First-principles data

crystal  case  method  remark  reaction barrier with respect to the adsorbed initial state [eV]  transition-state energy relative to the separated reactants [eV]  backward activation energy from the adsorbed product complex [eV]  overall barrier height including desorption, max(E_j − E_i) over all states i and later states j [eV]
(101) surface of α-cristobalite SiO2 with 4.9 Q³ silanols per nm²  reaction O-H* + SiMe(OMe)3 + H2O → O-SiMe(OMe)2* + MeOH + H2O (first ligand exchange), 1.63 nm² cell  r2SCAN+rVV10  this method missed its lab check on barriers  1.25  -0.61  1.20  1.31